First-principles data

compound & symmetry & system & method & result \\
\hline
CuCdAlSe3 & Cm, #8 & - & r²SCAN & V/N 23.8 A^3/atom \\
HgGaCl4 & P-1, #2 & -2.4% uniaxial strain along [100] & r²SCAN+D3(BJ) & V/N 26.5 A^3/atom \\
CsRb3Zn2Sn2 & Pm & - & PET-OMAD-S (machine-learned potential) & K_0 13 GPa \\
Sn4S3Te & Amm2 & on the lattice of Pb4S3Te & HSE06 & calculated direct band gap 0.303 eV \\
Sc3CoPb3Ge2 & P-62m, #189 & - & r²SCAN & E_form -0.25 eV atom⁻¹ \\
MnHg3Se4 & P-43m, #215 & +1% biaxial strain in the (111) plane & N12 & V/N 28.2 A^3/atom \\
Sc4Fe2O & I4/mmm, #139 & on the lattice of Sc4Ga2O & PBEsol+DMFT & calculated band gap 0.00 eV \\
PtAuPb2 & Pmma & - & PET-OMAD-S (machine-learned potential) & K_0 63 GPa \\